First-principles data

At the optB88-vdW//rev-vdW-DF2 level, the elementary step CCHCHCHCHC* + O* → CCHCHCCHC* + OH* on Ru(0001) (remark: not checked against measurements) shows a ΔEr (each adsorbed species calculated separately) of 0.52 eV.

According to RPBE, the interface formed by joining the bcc tungsten (110) and C49 ZrSi2 (001) surfaces (stack given from the bottom upwards, 12:3 matched surface cells, coherency strain up to 2.2%, azimuthal misorientation 17° between successive crystals' close-packed rows) (remark: the same calculation in r2SCAN missed its lab check; an idealized interface) has a work of adhesion of ZrSi2 on W of 3.16 J/m2.

At the r²SCAN+rVV10//rev-vdW-DF2 level, the reaction CH3C(CH3)NH2* → CH3C(CH3)NH* + H* on Rh(111) (remark: not checked against measurements; the slab's lower magnetic state isn't used) shows a ΔEr (each adsorbed species calculated separately) of -0.12 eV.

According to ωB97M-V//r²SCAN+rVV10, the reaction O-H* + AlCl3 → O-AlCl2* + HCl at a full inhibitor layer of (dimethylamino)trimethylsilane (bound by SiMe3(NMe2) + H* → SiC3H9* + C2H7N; 0.7 per nm²) on methylated amorphous SiO2 with 2.8 Si-CH3/nm² and 1.4 OH/nm² (model of SiOCH) (1.45 nm² periodic slab model) (remark: not checked against measurements; from a constrained structure, not a true saddle; one patch of a glass that a learned potential made; the slab may have a lower form) has a transition-state level, with the zero of energy at the separated reactants of 0.66 eV, an activation barrier relative to the adsorbed state of 1.92 eV and a change in transition-state energy on inhibition, inhibited minus uninhibited, most favourable site on each surface of 1.23 eV.

At the LAK on r²SCAN geometries level, a Ga atom (bonded to 5 O at 1.86 to 1.99 Å) in amorphous Ga2O3 (defect-free, quenched sample 3) (remark: such values missed their lab check; a learned potential made the glass; the sign means little, as η is near 1) shows a ⁷¹Ga quadrupole coupling C_Q (eQV_zz/h) of -10.3 MHz.

According to r2SCAN meta-GGA, the Σ5 (740)/(810)[001] asymmetric tilt grain boundary in diamond-cubic Si (remark: not checked against measurements) has a reversible work of separation into plain, relaxed crystal faces of 2.82 J/m2 and a bulk cleavage energy on the grain boundary planes of 3.26 J/m2.

At the HSE06 hybrid DFT level, an undercoordinated C atom with three Si neighbours near the interface of 4H-SiC/SiO2 on the polar faces of the 4H-SiC (0.8 Å into the 4H-SiC from interface 2, the C face, (000-1), of 4H-SiC against SiO2, total charge 0, reaction: C• + HF → C-F + H) (remark: one path at one site in one model; not checked against measurements) shows a forward reaction barrier of 2.86 eV, an Ea,rev of 0.92 eV and a reaction energy ΔEr (EFS − EIS) of 1.94 eV.

At the transition-state theory on rev-vdW-DF2//r²SCAN+rVV10 level, the reaction Hf(NO3)4 → HfN4O12* (scission of its N-O bond) on bare Mo(110) slab (supercell area 1.12 nm², p_gas = 10 Pa) (remark: this method missed its lab check on sticking probabilities; a lower, reacted state exists; an upper limit; no saddle was found) shows a log10 of the reaction probability per surface collision at 250 °C of 0.0.

According to RPBE//r²SCAN+rVV10, the reaction O(surface) + F2(g) → 2 F(surface) + 1/2 O2(g) on clean rutile TiO2(110) surface after O → 2 F exchange at 7.8 O sites per nm² (in-plane supercell area: 1.15 nm2) (remark: not checked against measurements; a rebuilt layer, which a real surface needn't reach; sensitive to the slab's thickness) has an average reaction energy from zero to this coverage of -4.07 eV.

According to HSE06 on r²SCAN+rVV10 geometries, a parallel bilayer of SnS2 on GaSe in AbbA CaB stacking (sites lettered from the bottom, anions in capitals, strained to a common lattice) (remark: not checked against measurements) has a computed band gap of 1.28 eV.

At the DD-PBE0 level, hydrogen-occupied oxygen vacancy (one H) in a-In-Ga-Zn-O, metal atomic ratio In:Ga:Zn = 3:1:1 (averaged over sites, EF = CBM, ½O2 and ½H2 references) (remark: a learned potential made the glass; not checked against measurements) shows a defect formation energy E^f[X^q] for q = +1 of 3.03 eV.

At the B2GP-PLYP-D3(BJ)//ωB97X-D3(BJ) level, the gas-phase ion-pair formation e⁻ + Pt(MeCp)Me2 → PtMe2⁺ + MeCp⁻ + e⁻ (remark: not checked against measurements) shows a thermodynamic threshold (T = 0 K) of 9.18 eV.

According to scalar-relativistic Hartree-Fock, the Cl–Co pair (neutral atoms, isolated) (lowest electronic state found, classical scattering, repulsive part of the potential, vs. center-of-mass energy) (remark: not checked against measurements) has a momentum transfer cross-section σmt at a collision energy of 100 eV of 3.07 Å², a momentum transfer cross-section σmt at a collision energy of 300 eV of 1.79 Å², a momentum transfer cross-section σmt at a collision energy of 1000 eV of 0.937 Å² and a momentum transfer cross-section σmt at a collision energy of 3000 eV of 0.442 Å².

At the PBEsol ΔSCF on HSE06 geometries level, an O atom (bonded to 3 Al at 1.77 to 1.92 Å; 5.5 Å from the defect's centre; 5.2 Å into the amorphous Al2O3 from the interface) at an O vacancy (charge 0; 5.8 Å into the amorphous Al2O3 from the interface) in a stack of Al2O3/cation-terminated In0.5Ga0.5As(001) (remark: atoms' shifts narrowly missed their lab check; one small model of the interface; the alloy is an ordered stand-in) shows a final-state component of the O 1s CLS vs. the same atom in the defect-free cell of 0.03 eV.

According to r²SCAN-D4//ωB97X-D3(BJ), the gas-phase electron-impact dissociative ionization e + SiCl2(OH) → SiCl(OH)⁺ + Cl + 2e (remark: not checked against measurements) has a thermodynamic threshold (T = 0 K) of 12.15 eV.

According to PBE0-D3(BJ), the gas-phase reaction Mo(iPr-amd)3 + NH3 → Mo(NH2)(iPr-amd)2 + HiPr-amd (iPr-amd: N,N'-diisopropylacetamidinato) (remark: not checked against measurements; the saddle lies below the separated products; the barrier from the reactants' complex may be much higher) has a ΔH^‡ at 298 K for one step, referenced to isolated reactants of 9.7 kJ/mol and an entropic term ΔS‡ of the one-step barrier at 298 K and 1 bar, measured from separated reactants of -177 J/(mol K).

At the DFT (PBEsol) level, Y-substituted AlN in the layered hexagonal phase, kept flat, with Y at 8.33% cation-site occupancy (fully relaxed, single Al44Y4N48 SQS) (remark: not checked against measurements) shows a ΔE vs. wurtzite (B4) of 176.0 meV per formula unit.

At the LDA on r²SCAN geometries level, slip by 1/6[11-2] on (111) in Ir (Fm-3m) (remark: not checked against measurements) shows an unstable stacking fault energy γ_usf with relaxation only normal to the slip plane of 750 mJ/m² and a generalized stacking fault energy (GSFE) at the end of the slip path, relaxed only normal to the fault plane of 399 mJ/m².

At the ωB97M-V//ωB97X-D3(BJ) level, the gas-phase ion-pair formation e⁻ + HfCpCl3 → HfCpCl2⁺ + Cl⁻ + e⁻ (remark: not checked against measurements) shows a thermodynamic threshold (T = 0 K) of 8.19 eV.

At the PBEsol + defect scattering theory level, C on Al's site in AuAl2 (Fm-3m) (remark: not checked against measurements; spin-orbit coupling would change it) shows a residual resistivity increase per at.% of defects, dilute limit of 5.15 μΩ cm per at.%.

According to HSE06 on r²SCAN geometries, an O atom (bonded to 1 Ga and 2 Zn; 2.76 Å from the defect) at interstitial H (charge -1; as H on metal; nearest metals Ga at 1.6 Å, Zn at 2.1 Å, Ga at 2.6 Å, Zn at 2.7 Å and Ga at 3.1 Å) in amorphous In-Ga-Zn-O (In:Ga:Zn = 1:1:2) (remark: such values missed their lab check; a learned potential made the glass; usually not the lowest form at this charge) has an electric quadrupole coupling constant C_Q of the O-17 nucleus of 4.65 MHz.

At the PBEsol on r²SCAN geometries level, an extra Rh atom in amorphous TiSi (relaxed from the largest voids, mean over sites) (remark: the same calculation in r2SCAN missed its lab check; a learned potential made the glass; other atoms move most in some hops; single hops understate the barrier to diffusion) shows a min Em (single hop) of 1.63 eV and a transition-state solution energy for the easiest hop, relative to bulk rhodium of 0.29 eV.

At the scalar-relativistic ωB97M-V level, an isolated pair of neutral Be and Nb atoms (lowest electronic state found, relative to the separate atoms) (remark: not checked against measurements) shows a potential energy of interaction with the atoms 0.1 Å apart of 11191.3 eV, a potential energy of interaction with the atoms 0.125 Å apart of 7714.5 eV, a potential energy of interaction with the atoms 0.15 Å apart of 5573.8 eV, a potential energy of interaction with the atoms 0.2 Å apart of 3246.2 eV, a potential energy of interaction with the atoms 0.25 Å apart of 2107.6 eV and a potential energy of interaction with the atoms 0.3 Å apart of 1445.9 eV.

At the r2SCAN meta-GGA level, silver replacing silicon (Ag_Si) in titanium disilicide (Fddd) (lattice parameters ordered a < b < c) (remark: not checked against measurements) shows a formation energy above that of the most favorable Ag site, at the Ti-rich extreme where the formation energy of a native defect falls to zero of 0.00 eV, a formation energy above that of the most favorable Ag site, at the Si-rich extreme where the formation energy of a native defect falls to zero of 3.45 eV and a formation energy relative to the most stable Ag site, at the midpoint of the chemical potential range of 0.71 eV.

At the PBE0-D3(BJ) on r²SCAN+rVV10 geometries level, one triplet O2 molecule in organosilicate glass (SiCOH) with one methyl group to three Si (modelled as Si30C10O55H30) (at one cell's bottleneck, in a ring of 8 Si and 8 O atoms, centred 1.38 Å from the nearest atom of the undisturbed glass, closest contact O to H 2.36 Å) (remark: not checked against measurements; the glass is a bond-switching model; the search can miss sites where the gas takes an electron or reacts) shows a permeation barrier (highest point on the lowest-barrier path through the glass, relative to the free gas) of 0.61 eV and an energy barrier for diffusion along the easiest path through the glass (highest point minus lowest-energy site) of 0.80 eV.

According to transition-state theory on rev-vdW-DF2//r²SCAN+rVV10, the reaction N-H* + HfCl4 → N-HfCl3* + HCl at a full inhibitor layer of methanesulfonic acid (bound by MeSO3H + NH2* → CH3SO3* + NH3; 3.4 per nm²) on a-Si3N4 slab terminated by NH2 (4.3 nm⁻²) and NH (4.3 nm⁻²) (supercell area 1.16 nm², p_gas = 10 Pa) (remark: not checked against measurements; its edge-sharing tetrahedra may be unusually reactive; one patch of a glass that a learned potential made; the slab has a lower form; with estimated vibrations) has a base-10 logarithm of the per-site net rate in s⁻¹ at 150 °C, assuming no competing reactions of -15.0, a base-10 logarithm of the per-site net rate in s⁻¹ at 250 °C, assuming no competing reactions of -12.1 and a base-10 logarithm of the per-site net rate in s⁻¹ at 350 °C, assuming no competing reactions of -10.2.

At the TASK level, AgInLi2 (F-43m) (remark: not checked against measurements) shows a product of bulk resistivity and electron mean free path, ρ₀λ, for constant mean free path of 9.84 ×10⁻¹⁶ Ω m².

According to r²SCAN+rVV10, wurtzite GaN with Sc on 33.3% of the cation sites ((0001) film at +2% biaxial strain, one quasi-random Ga32Sc16N48 cell) has a mean in-plane Born effective charge of Ga (plane normal to c) of 2.74 e, an average Born effective charge of Ga, ∥ c of 2.83 e, a mean in-plane Born effective charge of Sc (plane normal to c) of 3.02 e, an average Born effective charge of Sc, ∥ c of 3.40 e, a mean in-plane Born effective charge of N (plane normal to c) of -2.83 e and an average Born effective charge of N, ∥ c of -3.02 e.

At the scalar-relativistic LDA level, an isolated pair of neutral C and Rb atoms (lowest electronic state found, head-on collision, by centre-of-mass energy) (remark: not checked against measurements) shows a minimum approach distance at an energy of 1000 eV of 0.3891 Å and a minimum approach distance at an energy of 3000 eV of 0.2413 Å.

According to ωB97M-V//ωB97X-D3(BJ) (ωB97X-V for some structures), the ligand-exchange pathway from MoOCl4 + AlH3 to MoH(O)Cl3 + AlH2Cl in the gas phase has a κ_Eckart (highest TS, 100 °C) of 1, a κ_Eckart (highest TS, 200 °C) of 1, a κ_Eckart (highest TS, 300 °C) of 1 and a κ_Eckart (highest TS, 400 °C) of 1.

According to one-shot HSE06 on r²SCAN+rVV10 orbitals and geometries, a vacuum-separated HfO2 (-111) slab containing 5 cation layers and constructed from the monoclinic structure (space group P21/c) (F substituted for O at 2 F per O, 4 O replaced per 44 Å² on each face) (remark: this method missed its lab check; the k-mesh can miss a band edge) has an ionization energy (IE) from the bulk VBM to the mean vacuum level of the two faces of 10.70 eV.

According to r²SCAN-D4//PBE0-D3(BJ), the gas-phase reaction Hf(CH3O)(MeCp)2(CH3) → Hf(cyclo[C(CH2)CHCHCHCH])(MeCp)(CH3) + CH3OH (remark: the same calculation in ωB97M-V missed its lab check on main-group barriers; the saddle lies below the separated products) has an activation enthalpy at 298 K (one step) of 187.5 kJ/mol.